Simulation summary

GGA-PBE predicts that In3Li5O4 (Pm) has a hole effective mass (harmonic mean over directions) of 0.692 m_0. DFT-LDA gives SnF4 (I4/mmm, #139) ((001)-plane biaxial strain: +1.6%, cell clamped out of plane) a hole effective mass (harmonic mean over directions) of 2.967 m_0, an E_strain of 5.322 meV per atom and a mean in-plane stress σ_∥ (positive = tensile) of 4.806 GPa. r2SCAN+rVV10 predicts that Al2ScBN4 (Cm, #8) has a hole effective mass (harmonic mean over directions) of 0.891 m_0. SCAN predicts that ordered GaTe0.5Se0.5 (P-6m2, #187) has a hole effective mass (harmonic mean over directions) of 0.119 m_0. rev-vdW-DF2 gives BePbSSe (P6_3mc, #186) (remark: doubtful: the gap is so narrow that the bands may be inverted) a hole effective mass (harmonic mean over directions) of 0.358 m_0. GGA-PBEsol gives WMoO6 (Cmmm) (remark: doubtful: the gap is so narrow that the bands may be inverted) a hole effective mass (harmonic mean over directions) of 1.925 m_0. r²SCAN predicts that inverse spinel SnZn2O4 (Imma, #74) (remark: doubtful) has a hole effective mass (harmonic mean over directions) of 1.721 m_0. SCAN gives ZrAl2BaO6 (P4/mmm, #123) a hole effective mass (harmonic mean over directions) of 1.954 m_0. GGA-PBEsol predicts that Ti2Si3C5 (P3m1) (+0.8% uniaxial strain along [1-100]) (remark: doubtful) has a hole effective mass (harmonic mean over directions) of 0.707 m_0. r²SCAN gives CoLiOSe (R3m, #160) (P = 6 GPa) (remark: doubtful) a hole effective mass (harmonic mean over directions) of 3.266 m_0. vdW-DF2 predicts that BeCuN (P2_1/c, #14) has a hole effective mass (harmonic mean over directions) of 1.317 m_0. r²SCAN gives K3Cl2I (P-6m2, #187) (P = 2 GPa) a hole effective mass (harmonic mean over directions) of 0.941 m_0. GGA-PBEsol predicts that NbBiCs4Br12 (R-3m, #166) (keeping the Cs4BiNbI12 lattice) has a hole effective mass (harmonic mean over directions) of 3.863 m_0. GGA-PBEsol predicts that ZrGa2BaO6 (P4/mmm, #123) has a hole effective mass (harmonic mean over directions) of 1.091 m_0. GGA-PBEsol gives Zr3SiO8 (Pmmm, #47) (keeping the Zr3TiO8 lattice) a hole effective mass (harmonic mean over directions) of 0.983 m_0. GGA-PBE predicts that TaLi5Se5 (C2/m, #12) (remark: doubtful) has a hole effective mass (harmonic mean over directions) of 0.714 m_0. DFT-LDA gives PbCs2GeCl6 (P4/mmm, #123) a hole effective mass (harmonic mean over directions) of 0.159 m_0. DFT-LDA predicts that orthorhombic ZnSiN2 (Pna21) (-3% uniaxial strain along [001], other dimensions held) has a hole effective mass (harmonic mean over directions) of 1.066 m_0, an E_strain of 14.22 meV per atom and an applied uniaxial stress (σ > 0 for tension) of -14.52 GPa. revPBE gives Li2GeWO6 (P4/m, #83) (remark: doubtful) a hole effective mass (harmonic mean over directions) of 2.049 m_0. DFT-LDA gives CrNa2O4 (Cmcm, #63) a hole effective mass (harmonic mean over directions) of 3.237 m_0. GGA-PBE predicts that ordered Ge0.7Si0.3 (R3m, #160) (P = 0.5 GPa) has a hole effective mass (harmonic mean over directions) of 0.075 m_0. GGA-PBEsol predicts that ordered ZnS0.6Se0.4 (R3m, #160) (+1.5% [0001]/[1-100] shear strain) has a hole effective mass (harmonic mean over directions) of 0.327 m_0, an E_strain of 0.383 meV per atom and a shear stress τ of 0.401 GPa. r²SCAN predicts that B2O3 (R-3c) (remark: doubtful) has a hole effective mass (harmonic mean over directions) of 1.879 m_0. GGA-PBE predicts that ZrCaO3 (Pm-3m, #221) (keeping the CaTiO3 lattice) (remark: doubtful) has a hole effective mass (harmonic mean over directions) of 0.567 m_0.